Simulation summary

Q: What does ωB97M-V//ωB97X-D3(BJ) give for gaseous GeMeCl2 (name: dichloro(methyl)germanium)?
A: The proportion of Ge 4p character in the vertically ionised molecular orbital is 37 %, the proportion of Cl 3p character in the vertically ionised molecular orbital is 26 %, the proportion of Ge 4s character in the vertically ionised molecular orbital is 19 %, the proportion of C 2p character in the vertically ionised molecular orbital is 10 %, the proportion of the orbital vacated on vertical ionisation lying outside the occupied shells of the free atoms is 4 % and the rms radius of the hole orbital for vertical ionization is 1.9 Å.

Task: estimate the ωB97M-V//ωB97X-D3(BJ) result for gaseous GeEt2 (name: diethylgermanium).
Answer: proportion of Ge 4p character in the vertically ionised molecular orbital 47 %, proportion of C 2p character in the vertically ionised molecular orbital 22 %, proportion of Ge 4s character in the vertically ionised molecular orbital 17 %, proportion of H 1s character in the vertically ionised molecular orbital 9 % and rms radius of the hole orbital for vertical ionization 1.9 Å

Task: estimate the ωB97M-V//ωB97X-D3(BJ) result for gaseous GeHFCl (name: chlorofluorogermyl radical).
Answer: proportion of Ge 4p character in the vertically ionised molecular orbital 40 %, proportion of Ge 4s character in the vertically ionised molecular orbital 20 %, proportion of Cl 3p character in the vertically ionised molecular orbital 17 %, proportion of H 1s character in the vertically ionised molecular orbital 11 %, proportion of F 2p character in the vertically ionised molecular orbital 8 % and proportion of the orbital vacated on vertical ionisation lying outside the occupied shells of the free atoms 4 %

Task: estimate the ωB97M-V//ωB97X-D3(BJ) result for gaseous GeMe2(OMe) (name: methoxodimethylgermanium).
Answer: proportion of Ge 4p character in the vertically ionised molecular orbital 49 %, proportion of Ge 4s character in the vertically ionised molecular orbital 14 %, proportion of C 2p character in the vertically ionised molecular orbital 12 %, proportion of O 2p character in the vertically ionised molecular orbital 12 %, proportion of H 1s character in the vertically ionised molecular orbital 7 % and rms radius of the hole orbital for vertical ionization 1.8 Å

Task: estimate the ωB97M-V//ωB97X-D3(BJ) result for gaseous GeHCl (name: chlorogermylene).
Answer: proportion of Ge 4p character in the vertically ionised molecular orbital 36 %, proportion of Cl 3p character in the vertically ionised molecular orbital 23 %, proportion of H 1s character in the vertically ionised molecular orbital 20 %, proportion of Ge 4s character in the vertically ionised molecular orbital 18 % and rms radius of the hole orbital for vertical ionization 1.8 Å

Q: What does ωB97M-V//ωB97X-D3(BJ) give for gaseous GeHMeCl (name: chlorohydrido(methyl)germanium)?
A: The proportion of Ge 4p character in the vertically ionised molecular orbital is 54 %, the proportion of Ge 4s character in the vertically ionised molecular orbital is 14 %, the proportion of Cl 3p character in the vertically ionised molecular orbital is 13 %, the proportion of H 1s character in the vertically ionised molecular orbital is 8 %, the proportion of C 2p character in the vertically ionised molecular orbital is 7 % and the rms radius of the hole orbital for vertical ionization is 1.8 Å.

Q: What does ωB97M-V//ωB97X-D3(BJ) give for gaseous GeHMe2 (name: hydridodimethylgermanium)?
A: The proportion of Ge 4p character in the vertically ionised molecular orbital is 68 %, the proportion of Ge 4s character in the vertically ionised molecular orbital is 10 %, the proportion of H 1s character in the vertically ionised molecular orbital is 10 %, the proportion of C 2p character in the vertically ionised molecular orbital is 8 % and the rms radius of the hole orbital for vertical ionization is 1.7 Å.

Q: What does ωB97M-V//ωB97X-D3(BJ) give for gaseous GeMe3 (name: trimethylgermanium)?
A: The proportion of Ge 4p character in the vertically ionised molecular orbital is 63 %, the proportion of Ge 4s character in the vertically ionised molecular orbital is 11 %, the proportion of C 2p character in the vertically ionised molecular orbital is 11 %, the proportion of H 1s character in the vertically ionised molecular orbital is 10 % and the rms radius of the hole orbital for vertical ionization is 1.8 Å.